{"formula": "BaGa2B2O7", "sg": "Cmcm", "xc": "PBEsol, at the ground state's structure", "estimated depth of the Ce³⁺ 5d level below the conduction band edge [eV]": 0.21}
{"formula": "Gd2 O5 Si1", "sg": "No. 62", "xc": "PBEsol, at the ground state's structure", "estimated depth of the Ce³⁺ 5d level below the conduction band edge [eV]": 0.62}
{"formula": "Lu2ZrO5 (lutetium zirconium oxide)", "sg": "No. 63", "xc": "PBEsol, at the ground state's structure", "estimated depth of the Ce³⁺ 5d level below the conduction band edge [eV]": 0.17}
{"formula": "Y3InO6 (yttrium indium oxide)", "sg": "No. 148", "xc": "PBEsol, at the ground state's structure", "estimated depth of the Ce³⁺ 5d level below the conduction band edge [eV]": -0.46}
{"formula": "Gd2Si2O7", "sg": "Pnma", "xc": "r2SCAN+U, at the ground state's structure", "estimated depth of the Ce³⁺ 5d level below the conduction band edge [eV]": 0.71}
{"formula": "LiYI4 (lithium yttrium iodide)", "sg": "No. 10", "xc": "r2SCAN+U, at the ground state's structure", "estimated depth of the Ce³⁺ 5d level below the conduction band edge [eV]": 0.55}
{"formula": "LaZn2PN4", "sg": "I-42m", "xc": "r2SCAN+U, at the ground state's structure", "estimated depth of the Ce³⁺ 5d level below the conduction band edge [eV]": -0.28}